Simulation summary

| crystal | case | method | remark | result |
|---|---|---|---|---|
| an O vacancy holding one H in amorphous In-Ga-Zn oxide (In:Ga:Zn = 3:1:1) | mean over sites, Fermi level at the conduction band minimum, against ½O2 and ½H2 | HSE06 (relaxed in HSE06) | a learned potential made the glass; not checked against measurements; some of its traps are shallow in r2SCAN, and may ionise in a larger cell | E_f (q = -1) 4.70 eV |
| amorphous In-Ga-Zn oxide (In:Ga:Zn = 1:1:2) | Zn atom (bonded to 4 O at 1.91 to 2.09 Å), defect-free, quenched sample 3 | r²SCAN with semicore states | such values missed their lab check; a learned potential made the glass | ⁶⁷Zn NMR quadrupolar coupling parameter C_Q -23.1 MHz |